Simulation summary

## Cs2NaErF6 [Fm-3m]
r2SCAN results
electrons per atom (filled shells, Cs 5p): 5.9
band centre from the valence band top (filled shells, Cs 5p): -4.11 eV
electrons per atom (filled shells, Er 5d): 1.1
band centre from the valence band top (filled shells, Er 5d): -1.41 eV
electrons per atom (filled shells, F 2p): 5.7
band centre from the valence band top (filled shells, F 2p): -0.60 eV

## RbYZnCl6 [P-31c]
r²SCAN+rVV10 results
electrons per atom (filled shells, Rb 4p): 6.0
band centre from the valence band top (filled shells, Rb 4p): -8.14 eV
electrons per atom (filled shells, Y 4d): 1.6
electrons per atom (filled shells, Zn 3d): 10
band centre from the valence band top (filled shells, Zn 3d): -4.55 eV
electrons per atom (filled shells, Cl 3p): 5.6

## AuNi$_{4}$Np [F$\bar{4}$3m]
r2SCAN results
electrons per atom (filled shells, Np 6d): 3.3
band centre from the Fermi level (filled shells, Np 6d): -3.10 eV
electrons per atom (filled shells, Np 5f): 4.0
band centre from the Fermi level (filled shells, Np 5f): -0.96 eV
electrons per atom (filled shells, Ni 3d): 8.8
band centre from the Fermi level (filled shells, Ni 3d): -1.66 eV

## monoclinic BaCuIrO₅ [C2/c]
r²SCAN+U results
electrons per atom (filled shells, Ba 5p): 5.9
band centre from the valence band top (filled shells, Ba 5p): -10.92 eV
electrons per atom (filled shells, Cu 3d): 9.2
band centre from the valence band top (filled shells, Cu 3d): -3.95 eV
electrons per atom (filled shells, Ir 5d): 6.1
band centre from the valence band top (filled shells, Ir 5d): -5.18 eV

## Ca4CdTe5 [R-3m]
r²SCAN+rVV10 results
electrons per atom (filled shells, Cd 4d): 10
band centre from the valence band top (filled shells, Cd 4d): -8.31 eV
electrons per atom (filled shells, Te 5s): 1.9
band centre from the valence band top (filled shells, Te 5s): -10.25 eV
electrons per atom (filled shells, Te 5p): 5.3
band centre from the valence band top (filled shells, Te 5p): -1.71 eV

## AuRuZr$_{2}$ [P4/mmm]
r2SCAN results
electrons per atom (filled shells, Zr 4d): 3.0
band centre from the Fermi level (filled shells, Zr 4d): -2.59 eV
electrons per atom (filled shells, Ru 4d): 7.4
band centre from the Fermi level (filled shells, Ru 4d): -2.83 eV
electrons per atom (filled shells, Au 5d): 9.5
band centre from the Fermi level (filled shells, Au 5d): -5.26 eV

## ScMnBa$_{2}$S$_{5}$ [Cmc2$_{1}$]
r²SCAN+rVV10 results
electrons per atom (filled shells, Ba 5p): 6.0
band centre from the valence band top (filled shells, Ba 5p): -12.00 eV
electrons per atom (filled shells, Mn 3d): 5.4
band centre from the valence band top (filled shells, Mn 3d): -2.75 eV
electrons per atom (filled shells, Sc 3d): 1.6
electrons per atom (filled shells, S 3p): 5.1

## MnNiMgF$_{6}$ [P$\bar{3}$1c]
r²SCAN+U results
electrons per atom (filled shells, Ni 3d): 8.2
band centre from the valence band top (filled shells, Ni 3d): -2.69 eV
electrons per atom (filled shells, Mn 3d): 5.1
band centre from the valence band top (filled shells, Mn 3d): -1.45 eV
electrons per atom (filled shells, F 2p): 5.8
band centre from the valence band top (filled shells, F 2p): -4.17 eV

## BiBa$_{2}$As$_{2}$ [Cmmm]
r²SCAN+rVV10 results
electrons per atom (filled shells, As 4s): 1.8
band centre from the Fermi level (filled shells, As 4s): -10.61 eV
electrons per atom (filled shells, As 4p): 4.0
band centre from the Fermi level (filled shells, As 4p): -2.81 eV

## C16H17F3N2O2 [P-1]
r²SCAN+rVV10 results
electrons per atom (filled shells, C 2p): 2.7
band centre from the valence band top (filled shells, C 2p): -5.28 eV
electrons per atom (filled shells, H 1s): 0.7
band centre from the valence band top (filled shells, H 1s): -5.59 eV
electrons per atom (filled shells, O 2p): 4.6
band centre from the valence band top (filled shells, O 2p): -3.54 eV

## tetragonal Hf₄CoAu [P4/mmm]
r2SCAN results
electrons per atom (filled shells, Hf 5d): 3.1
band centre from the Fermi level (filled shells, Hf 5d): -1.74 eV
electrons per atom (filled shells, Co 3d): 7.8
band centre from the Fermi level (filled shells, Co 3d): -2.24 eV
electrons per atom (filled shells, Au 5d): 9.5
band centre from the Fermi level (filled shells, Au 5d): -5.33 eV

## CuCaAs$_{2}$O$_{7}$ [P2$_{1}$/c]
r²SCAN+U results
electrons per atom (filled shells, Cu 3d): 9.2
band centre from the valence band top (filled shells, Cu 3d): -2.87 eV
electrons per atom (filled shells, As 4s): 0.5
band centre from the valence band top (filled shells, As 4s): -8.75 eV
electrons per atom (filled shells, As 4p): 1.2
band centre from the valence band top (filled shells, As 4p): -4.81 eV

## Rb$_{6}$I$_{3}$Br$_{2}$Cl [C2/m]
r²SCAN+rVV10 results
electrons per atom (filled shells, Cl 3p): 5.8
band centre from the valence band top (filled shells, Cl 3p): -1.43 eV

## Pa$_{9}$CeO$_{20}$ [P$\bar{1}$]
r2SCAN results
electrons per atom (filled shells, Pa 5f): 1.7
band centre from the Fermi level (filled shells, Pa 5f): -3.07 eV
electrons per atom (filled shells, O 2p): 4.6
band centre from the Fermi level (filled shells, O 2p): -6.03 eV

## Ni$_{2}$CaGeAs [I4mm]
r2SCAN results
electrons per atom (filled shells, Ni 3d): 8.9
band centre from the Fermi level (filled shells, Ni 3d): -2.06 eV
electrons per atom (filled shells, Ge 4s): 1.6
band centre from the Fermi level (filled shells, Ge 4s): -9.13 eV
electrons per atom (filled shells, Ge 4p): 3.3
band centre from the Fermi level (filled shells, Ge 4p): -3.54 eV

## C$_{9}$H$_{14}$BrN [P2$_{1}$]
r²SCAN+rVV10 results
electrons per atom (filled shells, Br 4p): 5.7
band centre from the valence band top (filled shells, Br 4p): -0.65 eV

## ordered In$_{0.5}$Al$_{0.5}$F$_{2}$ [C2/c]
r2SCAN results
electrons per atom (filled shells, F 2p): 5.7
band centre from the valence band top (filled shells, F 2p): -5.34 eV

## In$_{4}$CuRhEu$_{2}$ [Amm2]
r2SCAN results
electrons per atom (filled shells, Cu 3d): 9.7
band centre from the Fermi level (filled shells, Cu 3d): -3.26 eV
electrons per atom (filled shells, In 5s): 1.1
band centre from the Fermi level (filled shells, In 5s): -5.84 eV
electrons per atom (filled shells, In 5p): 2.0
band centre from the Fermi level (filled shells, In 5p): -2.68 eV

## Zr$_{5}$SiSb$_{3}$ [P6$_{3}$/mcm]
r2SCAN results
electrons per atom (filled shells, Zr 4d): 3.3
band centre from the Fermi level (filled shells, Zr 4d): -2.46 eV
electrons per atom (filled shells, Si 3p): 2.9
band centre from the Fermi level (filled shells, Si 3p): -3.37 eV
electrons per atom (filled shells, Sb 5s): 1.5
band centre from the Fermi level (filled shells, Sb 5s): -10.57 eV

## Nb2V2CoNi [Amm2]
r2SCAN results
electrons per atom (filled shells, Nb 4d): 4.3
band centre from the Fermi level (filled shells, Nb 4d): -2.10 eV
electrons per atom (filled shells, V 3d): 4.0
band centre from the Fermi level (filled shells, V 3d): -1.81 eV
electrons per atom (filled shells, Co 3d): 7.8
band centre from the Fermi level (filled shells, Co 3d): -2.36 eV

## Pt$_{2}$La$_{2}$Si [Immm]
r2SCAN results
electrons per atom (filled shells, Si 3p): 3.0
band centre from the Fermi level (filled shells, Si 3p): -2.91 eV

## Al$_{2}$Zn$_{2}$Sc$_{3}$ [C2/m]
r2SCAN results
electrons per atom (filled shells, Sc 3d): 2.1
band centre from the Fermi level (filled shells, Sc 3d): -1.75 eV
electrons per atom (filled shells, Zn 3d): 9.9
band centre from the Fermi level (filled shells, Zn 3d): -7.75 eV
electrons per atom (filled shells, Al 3p): 2.8
band centre from the Fermi level (filled shells, Al 3p): -2.57 eV

## Ba8Pd2As [P-1]
r²SCAN+rVV10 results
electrons per atom (filled shells, As 4p): 5.0
band centre from the Fermi level (filled shells, As 4p): -2.23 eV

## C$_{26}$H$_{26}$F$_{6}$N$_{8}$O$_{6}$Si [P$\bar{1}$]
r²SCAN+rVV10 results
electrons per atom (filled shells, Si 3p): 0.6
band centre from the valence band top (filled shells, Si 3p): -6.91 eV
electrons per atom (filled shells, C 2p): 2.6
band centre from the valence band top (filled shells, C 2p): -5.35 eV
electrons per atom (filled shells, O 2p): 4.5
band centre from the valence band top (filled shells, O 2p): -3.36 eV

## EuTeO$_{4}$ [P2]
r2SCAN results
electrons per atom (filled shells, Eu 5d): 0.9
band centre from the Fermi level (filled shells, Eu 5d): -4.38 eV
electrons per atom (filled shells, Eu 4f): 6.5
band centre from the Fermi level (filled shells, Eu 4f): -0.82 eV
electrons per atom (filled shells, Te 5s): 1.0
band centre from the Fermi level (filled shells, Te 5s): -10.07 eV

## Au$_{3}$K$_{2}$RbP$_{2}$ [R$\bar{3}$m]
r²SCAN+rVV10 results
electrons per atom (filled shells, P 3p): 4.3
band centre from the valence band top (filled shells, P 3p): -2.16 eV

## Sr2NiZn [R3m]
r²SCAN+rVV10 results
electrons per atom (filled shells, Ni 3d): 9.2
band centre from the Fermi level (filled shells, Ni 3d): -1.49 eV
electrons per atom (filled shells, Zn 3d): 10
band centre from the Fermi level (filled shells, Zn 3d): -7.36 eV

## InPd$_{2}$SrGe [P4/nmm]
r2SCAN results
electrons per atom (filled shells, Pd 4d): 9.4
band centre from the Fermi level (filled shells, Pd 4d): -3.33 eV
electrons per atom (filled shells, In 5s): 1.2
band centre from the Fermi level (filled shells, In 5s): -5.65 eV
electrons per atom (filled shells, In 5p): 2.2
band centre from the Fermi level (filled shells, In 5p): -2.82 eV

## In$_{6}$NiBa [P4/mmm]
r2SCAN results
electrons per atom (filled shells, Ba 5p): 5.9
band centre from the Fermi level (filled shells, Ba 5p): -14.03 eV
electrons per atom (filled shells, Ni 3d): 8.9
band centre from the Fermi level (filled shells, Ni 3d): -1.55 eV
electrons per atom (filled shells, In 5s): 1.1
band centre from the Fermi level (filled shells, In 5s): -5.81 eV

## ordered MgIn$_{0.8}$Ga$_{0.2}$ [P4/mmm]
r2SCAN results
electrons per atom (filled shells, In 5s): 1.4
band centre from the Fermi level (filled shells, In 5s): -5.46 eV
electrons per atom (filled shells, In 5p): 2.8
band centre from the Fermi level (filled shells, In 5p): -3.05 eV
electrons per atom (filled shells, Ga 4s): 1.6
band centre from the Fermi level (filled shells, Ga 4s): -5.92 eV

## MoCrO$_{4}$F [P4/nmm]
r²SCAN+U results
electrons per atom (filled shells, Cr 3d): 3.9
band centre from the valence band top (filled shells, Cr 3d): -2.47 eV
electrons per atom (filled shells, Mo 4d): 3.4
band centre from the valence band top (filled shells, Mo 4d): -4.72 eV
electrons per atom (filled shells, O 2p): 4.8
band centre from the valence band top (filled shells, O 2p): -3.15 eV

## orthorhombic MoMnB₂ [Amm2]
r2SCAN results
electrons per atom (filled shells, Mo 4d): 5.2
band centre from the Fermi level (filled shells, Mo 4d): -3.55 eV
electrons per atom (filled shells, Mn 3d): 5.7
band centre from the Fermi level (filled shells, Mn 3d): -2.80 eV
electrons per atom (filled shells, B 2p): 2.6
band centre from the Fermi level (filled shells, B 2p): -5.10 eV